DFT results

Within HSE06 on r2SCAN geometries, an In atom (bonded to 6 O; 3.77 Å from the defect) at an O vacancy holding one H (charge -1; as H on metal; the missing O was bonded to 1 Ga and 2 Zn; nearest metals Ga at 1.8 Å, Zn at 2.0 Å, Zn at 2.7 Å, Ga at 3.0 Å and Ga at 3.3 Å) in amorphous InGaZnO₄ generated with a cooling rate of 3 K/ps (remark: such values missed their lab check, which had only other elements; a learned potential made the glass; metals trap two of the electrons, and in HSE06 such forms are almost never as stable as charge +1; includes a lasting rearrangement of the glass; the sign means little, as η is near 1) is found to have a C_Q(¹¹⁵In) of -124 MHz.